Computed values

Crystal; Symmetry; Theory; Result
Sr3Ga2SnGe; Imm2; BLYP; mean density of states in a window of roughly ±0.2 eV centred on EF 0.291 states/eV per atom
Cs3KAu2AsP; Pm, monoclinic; MS1; me* 0.49 m₀